Computed values

According to mBJ, InSc2AlO6 (Cm) (remark: doubtful) has a mean electron mass of 1.59 electron masses. At the TPSS level, Ca4GeTe2S3 (C2) (remark: doubtful) shows a mean electron mass of 0.47 electron masses. At the HSE level, Ba2SeH2 (P-3m1) shows a mean electron mass of 0.64 electron masses. According to GGA-PBEsol, In3P2As (P63mc) (remark: doubtful: the gap is so narrow that the bands may be inverted) has a mean electron mass of 0.02 electron masses. According to HSE06+D3(BJ), a free-standing 2D crystal of Ca2HgBr6 (C2/m) (1 layer) has a mean electron mass of 0.76 electron masses. According to r2SCAN-L, K2SnSeTe (P21/m) has a mean electron mass of 0.39 electron masses. According to rVV10, a free-standing 2D crystal of ZrSe2 (R-3m) (4 layers) (remark: doubtful: the gap is so narrow that the bands may be inverted) has a mean electron mass of 0.36 electron masses. According to r²SCAN, Ti4Fe2PdPtSb4 (I-4) (remark: doubtful) has a mean electron mass of 1.99 electron masses. At the HSE level, Cd2Hg2SSe3 (Amm2) shows a mean electron mass of 0.07 electron masses. At the HSE level, Sr2SbAsO6 (C2/m) shows a mean electron mass of 0.31 electron masses. At the HISS+SOC level, a sheet of W2Mo3S9Se (Cm) (2 layers) shows a mean electron mass of 0.34 electron masses. According to revTPSS, Mg4Ti2SiGeN8 (Pm) has a mean electron mass of 1.21 electron masses.